Calculated properties

According to transition-state theory on optB88-vdW//r2SCAN+rVV10 (no better than guessing on published processes), the initial uptake of (2,4-dimethylpentadienyl)(ethylcyclopentadienyl)ruthenium after the inhibitor trimethoxy(propyl)silane (100 Pa; a layer with a one-molecule gap in each cell wherever it stays) on bare TiN(100) versus amorphous Si3N4 with 4.3 NH2 and 4.3 NH per nm² (precursor at 10 Pa) (remark: r2SCAN+rVV10 missed its lab check on sticking probabilities; first steps on ideal surfaces, not a film's selectivity; one patch of a glass that a learned potential made; the limits are for a further step that takes 1 s or no time; the slab has a lower form; this approach missed its lab check on selectivity) has a lower limit of log10 of the uptake rate on TiN(100) over that on Si₃N₄ at 250 °C of 4.9, a lower limit of log10 of the uptake rate on TiN(100) over that on Si₃N₄ at 350 °C of 1.1, a log10(r_TiN(100)/r_Si₃N₄) upper bound (250 °C) of 6.7 and a log10(r_TiN(100)/r_Si₃N₄) upper bound (350 °C) of 4.6.